HSE06 predicts that interstitial O in amorphous In-Ga oxide (In:Ga = 3:1) (at a site where it rests at charge 0 as a peroxide ion, with O bonded to Ga at 2.07 Å, In at 2.25 Å, In at 2.61 Å, and O bonded to In at 2.05 Å, In at 2.19 Å) (remark: a learned potential made the glass; not checked against measurements, and a related check on crystals missed; the RPA puts such levels lower in energy; one site in one model) has a transition level (2−/0) below E_c of 0.50 eV.

r2SCAN gives an In atom (bonded to 5 O and 1 H; to 5 O without the defect; 1.99 Å from the defect) at an O vacancy holding one H (charge +1; as H on metal; the missing O was bonded to 2 In and 1 Ga; nearest metals Ga at 1.8 Å, In at 2.0 Å, In at 2.4 Å, Zn at 3.2 Å and Zn at 3.3 Å) in a-InGaZnO₄ model prepared by cooling at 3 K/ps (remark: such values missed their lab check, which had only other elements; a learned potential made the glass) a nuclear quadrupole interaction constant C_Q(¹¹⁵In) of 265 MHz and an EFG asymmetry parameter η of 0.65.